Within transition-state theory on optB88-vdW//r²SCAN+rVV10, the reaction HfCp(NMe2)3 → C11H22HfN3* + H* (by C-H scission; HfCp(NMe2)3 = (cyclopentadienyl)tris(dimethylamido)hafnium) at a full inhibitor layer of octylphosphonic acid (bound by OctPO3H2 → PC8H18O3* + ½ H2; 5.4 per nm²) on clean copper (111) surface (surface cell area 1.48 nm², p = 10 Pa) (remark: not checked against measurements; a surface atom is drawn up, over an unknown barrier; from a constrained structure, not a true saddle; its electronic state is in doubt; with estimated vibrations) is found to have an Arrhenius activation energy E_a with the adsorbed state as initial state, T = 250 °C of 4.18 eV, a log10(k/s⁻¹) from the adsorbed state at 250 °C of -27.5 and a lg of the reactive collision probability at the surface at 250 °C of -40.2.